{"formula": "MoAuN₂", "sg": "P6₃/mmc", "xc": "DFT-PBEsol", "cell volume per atom [A^3/atom]": 11.8}
{"formula": "Zr6C5N", "sg": "C2/m", "case": "(10-1) surface", "xc": "DFT (r2SCAN)", "E_surf [J m-2]": 1.65}
{"formula": "CuGe7V8O32", "sg": "Cm", "xc": "hybrid DFT (HSE06)", "D_calc [g/cm^3]": 5.39, "decomposition energy (negative if stable) [meV per atom]": 44}
{"formula": "Au4Ge5P3", "sg": "P1", "xc": "DFT (r2SCAN)", "G-modulus [GPa]": 33, "E-modulus [GPa]": 88}
{"formula": "MgGe₂Te₂", "sg": "P-3m1", "xc": "r2SCAN+rVV10", "D_calc [g/cm^3]": 5.05, "decomposition energy (negative if stable) [meV per atom]": 73, "cohesive energy of the solid [eV/atom]": 3.36, "D(EF) [per eV per atom]": 0.12}
{"formula": "InTaRu₂", "sg": "Fm-3m", "case": "(331) facet", "xc": "r2SCAN+rVV10", "E_surf [J m-2]": 2.98}
{"formula": "TaIr₂O₆", "sg": "P4₂/mnm", "xc": "DFT (r2SCAN)", "bulk modulus B [GPa]": 280}
{"formula": "niobium(V) oxytriiodide (NbOI₃)", "sg": "C2", "case": "(20-1) facet", "xc": "r2SCAN+rVV10", "E_surf [J m-2]": 0.13}
{"formula": "BaLa9Al2N8", "sg": "P4/nmm", "xc": "DFT (r2SCAN)", "net magnetization [Bohr magnetons per atom]": 0.00}
{"formula": "Co₄Ge₃Si", "sg": "R3", "xc": "DFT (r2SCAN)", "cell volume per atom [A^3/atom]": 11.6}
{"formula": "AlTiSi", "sg": "Fdd2", "xc": "DFT (r2SCAN)", "mean E_vac for a set of vacancies [eV]": 1.98}
{"formula": "Zr4Ge3Si", "sg": "Pmm2", "xc": "DFT (r2SCAN)", "G-modulus [GPa]": 80, "E-modulus [GPa]": 200}